Calculated properties

crystal, symmetry, case, method, remark, substitution energy [eV]
TiB, Pnma, "C substituting for B, 1 in 16", DFT-PBE, -, 0.30
Be2 Si2 Ta1 Y1, P-3m1, "La replacing Y (LaY), 1 of 4 replaced", PW91, doubtful: it includes the strain energy of another functional's geometry, 0.67
Li4RhH4, I4/m, "O substituting for H, 1 in 16", DFT-PBE, doubtful: it includes the strain energy of another functional's geometry, -3.60
Br1 Cs1, I4/mmm, "Se replacing Br (SeBr), doped at 1 in 16, biaxially strained by -1.5% in the (001) plane", PET-OMat-S (machine-learned potential), -, 2.66
In2Al2P3As, Pm, "Si substituting for As, 1 in 4", DFT-r2SCAN, -, 2.03
WMo3Te8, P-6m2, "Se substituting for Te (site 2 of 4), 1 in 24", rev-vdW-DF2, doubtful: it includes the strain energy of another functional's geometry, -0.61
ordered NiHf0.5Ti0.5O3, R3, "Au replacing Ni (AuNi) (site 1 of 2), 1 of 8 replaced", DFT-PBEsol, -, 3.13
BaMgSe2, R-3m, "P substituting for Se, 1 in 14", PET-OMat-S (machine-learned potential), -, 2.47
Li2MgSi, P-43m, "Pt substituting for Li (site 1 of 3), 1 in 16", DFT-r2SCAN, -, -0.76
ordered GeS0.5Te0.5, Cm, "B replacing Ge (BGe) (site 1 of 2), 1 of 18 replaced", DFT-PBEsol, -, 2.02
ordered Hf0.25Zr0.5Ti0.25Si, Pm, "Sc replacing Zr (ScZr) (site 1 of 2), 1 of 8 replaced", DFT-PBE, -, 0.28
B2 ScRu, -, "Hf replacing Sc (HfSc), 1 of 16 replaced", DFT-PBEsol, doubtful, -0.82
ordered Ge0.75Si0.25, P-4m2, "In replacing Si (InSi), 1 of 16 replaced", DFT-PBEsol, doubtful, 0.65
Mg2CdZn3O6, Cm, "La substituting for Mg (site 2 of 2), 1 in 6", PET-MAD-S 1.6 (machine-learned potential), -, -0.45
Au7 Cs4 Sn2, R-3m, "Al replacing Sn (AlSn), 1 of 4 replaced", DFT-r2SCAN, -, -0.05
C2 Si1 W1, R3m, "B replacing Si (BSi), 1 of 7 replaced", DFT (LDA), doubtful: it includes the strain energy of another functional's geometry, 1.22
zinc-blende FeN, F-43m, "Co substituting for Fe, 1 in 16", SevenNet-0 (machine-learned potential), -, 0.31
Mo1 Se4 Ta1, P-6m2, "Cl replacing Se (ClSe) (next to 3 Mo), 1 of 16 replaced", PET-OMat-S (machine-learned potential), doubtful: it includes the strain energy of another functional's geometry, 0.33
Mo1 S2 Se2 Ta1, P-6m2, "As replacing Se (AsSe), 1 of 8 replaced", DFT (LDA), doubtful: it includes the strain energy of another functional's geometry, 1.54
WGeSi, I4mm, "Bi substituting for Ge, 1 in 9", DFT-r2SCAN, doubtful: it includes the strain energy of another functional's geometry, 3.34
N2 O6 Zn1, Pa-3, "Al replacing Zn (AlZn), 1 of 4 replaced", DFT-PBE, doubtful: it includes the strain energy of another functional's geometry, -1.18
HfTiO4, Pmn21, "Sb substituting for Ti, 1 in 4", PET-OMat-S (machine-learned potential), -, 6.20
Ge2 Se1 Sn1 Te2, P3m1, "As replacing Se (AsSe), 1 of 4 replaced", rev-vdW-DF2, -, 0.86
Ga1 Ge1 Sb1 Te4, -, "Sn replacing Ge (SnGe) in a sheet, 1 of 4 replaced", DFT-PBE, doubtful: it includes the strain energy of another functional's geometry, -0.35